zinc vanadium oxide ZnV2O4 (Cm, no. 8); r²SCAN+U shifted to the HSE06 gap; n(589 nm) at 56° from c 2.17; n (λ = 589 nm, E at 22° to a) 2.24; RI at 589 nm (along b) 2.30
potassium plutonium bromide KPuBr4 (C2/m, no. 12); r²SCAN+rVV10 shifted to the HSE06 gap; n (λ = 589 nm, E at 14° to a) 1.71; RI at 589 nm (along b) 1.78; n(589 nm) at 29° from c 1.78
Mn3Fe2Ti(PO4)6 (P1, no. 1); r²SCAN+U shifted to the HSE06 gap; refractive index at 589 nm in a direction 5° from the b axis 2.00; n (λ = 589 nm, E at 6° to a) 2.05; refractive index at 589 nm for light polarized nearly perpendicular to the ab plane 2.23
Cs2Li2NpS4 (C2/m); r²SCAN+rVV10 shifted to the HSE06 gap; refractive index n_c at 589 nm 2.11; n(589 nm, E nearly ⊥ ac) 2.22; 589 nm index of refraction with vibration direction approximately normal to (100) 2.24
indium gallium iridium oxide InGaIrO6 (P-31c, no. 163); r²SCAN shifted to the HSE06 gap; ordinary refractive index at 589 nm 4.22; refractive index n_c at 589 nm 3.84
Rb2Na2TeSe (P4mm, no. 99); r²SCAN+rVV10 shifted to the HSE06 gap; ordinary refractive index at 589 nm 2.09; refractive index n_c at 589 nm 2.12
Sr5Si2N6 (C2/m); r²SCAN shifted to the HSE06 gap; n(589 nm) at 24° from c 2.20; n (λ = 589 nm, E at 35° to a) 2.26; RI at 589 nm (along b) 2.28
C12H9Br2NO2S (P-1, no. 2); r²SCAN+rVV10 shifted to the HSE06 gap; n (λ = 589 nm, E at 50° to a) 1.75; n (λ = 589 nm, E at 40° to a) 1.80; n(589 nm) at 42° from c 2.04
calcium copper fluoride CaCuF5 (C2/c, no. 15); r²SCAN shifted to the HSE06 gap; RI (589 nm, ⊥ bc plane) 1.61; RI at 589 nm (along b) 1.62; refractive index n_c at 589 nm 1.76
LiBaBO3 (P2_1/c, no. 14); r²SCAN shifted to the HSE06 gap; n (λ = 589 nm, E at 27° to a) 1.70; RI at 589 nm (along b) 1.74; n(589 nm) at 55° from c 1.76
thallium lanthanum holmium selenide Tl3La2HoSe6 (C2/m, no. 12); r²SCAN+rVV10 shifted to the HSE06 gap; RI at 589 nm (along b) 2.91; RI at 589 nm (along a) 2.91; refractive index at 589 nm normal to the ab plane 2.96
Tl2Fe(SO4)2·6H2O (P2_1/c, no. 14); r²SCAN+U shifted to the HSE06 gap; n (λ = 589 nm, E at 52° to a) 1.67; RI at 589 nm (along b) 1.68; n(589 nm) at 36° from c 1.68 [measured: refractive index = 1.5929 (Tutton's salt, at 589 nm, least principal value)]
copper cobalt sulfide CuCoS2 (P2_1/m, no. 11); r²SCAN shifted to the HSE06 gap; RI at 589 nm (along b) 4.33; n(589 nm) at 10° from c 4.47; 589 nm index of refraction with vibration direction approximately normal to (100) 4.84
sodium lanthanum bismuth selenide Na2LaBiSe4 (P2/m, no. 10); r²SCAN shifted to the HSE06 gap+SOC; n(589 nm) at 9° from c 3.19; 589 nm index of refraction with vibration direction approximately normal to (100) 3.52; RI at 589 nm (along b) 3.77
Ca2YRuO6 (Pc); r²SCAN shifted to the HSE06 gap; n (λ = 589 nm, E at 54° to a) 2.24; n(589 nm) at 19° from c 2.31; RI at 589 nm (along b) 2.32
lithium manganese tin oxide Li2MnSn3O8 (R-3m, no. 166); r²SCAN+U shifted to the HSE06 gap; ordinary refractive index at 589 nm 1.88; refractive index n_c at 589 nm 1.85
cesium rubidium sodium antimonide Cs4RbNaSb2 (P-6m2, no. 187); r²SCAN+rVV10 shifted to the HSE06 gap; ordinary refractive index at 589 nm 3.15; refractive index n_c at 589 nm 3.22
yttrium chromium tin oxide YCrSnO6 (Cc, no. 9); r²SCAN+U shifted to the HSE06 gap; RI at 589 nm (along b) 2.88; n (λ = 589 nm, E at 20° to a) 3.32; n(589 nm) at 19° from c 3.41
lithium silver mercury fluoride Li2Ag2HgF6 (C2/m, no. 12); r²SCAN shifted to the HSE06 gap; n (λ = 589 nm, E at 30° to a) 1.70; n(589 nm) at 49° from c 1.76; RI at 589 nm (along b) 1.78
C12H16Cl3N8Ru (C2/c, no. 15); r²SCAN+rVV10 shifted to the HSE06 gap; n (λ = 589 nm, E at 41° to a) 1.79; RI at 589 nm (along b) 1.79; n(589 nm) at 41° from c 1.82
Ti(SeO3)2 (P2_1/c, no. 14); r²SCAN shifted to the HSE06 gap; n(589 nm) at 7° from c 1.97; RI at 589 nm (along b) 2.15; 589 nm index of refraction with vibration direction approximately normal to (100) 2.18
RaPb2(CO3)2F2 (R-3m); r²SCAN shifted to the HSE06 gap+SOC; ordinary refractive index at 589 nm 2.05; refractive index n_c at 589 nm 1.83
C13H10N2O8 (P-1, no. 2); r²SCAN+rVV10 shifted to the HSE06 gap; 589 nm index of refraction with vibration direction approximately normal to (100) 1.62; refractive index at 589 nm in a direction 25° from the b axis 1.84; n(589 nm) at 23° from c 1.97
RbLi(BH4)2 (Cmc21); r²SCAN shifted to the HSE06 gap; RI at 589 nm (along a) 1.59; RI at 589 nm (along b) 1.57; refractive index n_c at 589 nm 1.58
lithium thallium strontium chloride LiTlSrCl4 (P2_1/m, no. 11); r²SCAN+rVV10 shifted to the HSE06 gap; RI at 589 nm (along b) 1.82; 589 nm index of refraction with vibration direction approximately normal to (100) 1.82; n(589 nm) at 6° from c 1.87
thallium barium rhenium oxide TlBa2ReO6 (R-3, no. 148); r²SCAN shifted to the HSE06 gap; ordinary refractive index at 589 nm 2.69; refractive index n_c at 589 nm 2.71
uzonite (tetraarsenic pentasulfide); r²SCAN+rVV10 shifted to the HSE06 gap; RI at 589 nm (along a) 2.67; RI at 589 nm (along b) 2.84; refractive index at 589 nm normal to the ab plane 2.84
lithium technetium oxide Li2TcO3 (C2/c, no. 15); r²SCAN shifted to the HSE06 gap; refractive index at 589 nm normal to the ab plane 2.17; RI at 589 nm (along a) 2.36; RI at 589 nm (along b) 2.85
orthorhombic-I zirconium(IV) oxide (Pbca, no. 61); r²SCAN shifted to the HSE06 gap; RI at 589 nm (along a) 2.17; RI at 589 nm (along b) 2.12; refractive index n_c at 589 nm 2.19 [measured: ZrO2 (phase not stated): refractive index = 2.16 (at 589.3 nm, average over directions), refractive index = 2.2 (average index)]
thallium lead bismuth chloride TlPbBiCl6 (P-31c, no. 163); r²SCAN+rVV10 shifted to the HSE06 gap; ordinary refractive index at 589 nm 2.08; refractive index n_c at 589 nm 2.05
C13H19N3O5 (P21); r²SCAN+rVV10 shifted to the HSE06 gap; RI at 589 nm (along b) 1.65; n (λ = 589 nm, E at 34° to a) 1.76; n(589 nm) at 29° from c 1.90
cesium thallium mercury fluoride CsTlHg2F8 (P2/m, no. 10); r²SCAN shifted to the HSE06 gap; RI at 589 nm (along b) 1.62; n (λ = 589 nm, E at 34° to a) 1.65; n(589 nm) at 38° from c 1.71